Calculated properties

TiSi2 in Cmcm, P on Si's site, the 4c Si site whose nearest neighbor is Si at 2.51 Å by RPBE + defect scattering theory (remark: not checked against measurements; may not be converged with the cell's size) => residual resistivity in the dilute limit (averaged over directions) 3.81 μΩ cm per at.%
bare (110) face of tungsten, tetrakis(dimethylamido)hafnium adsorbed on a full inhibitor layer of butanal (bound by butanal → C4H7O* + ½ H2; 4.0 per nm²), A = 1.48 nm² per cell by r2SCAN+rVV10 (remark: not checked against measurements) => molecular adsorption energy (negative if bound) -0.71 eV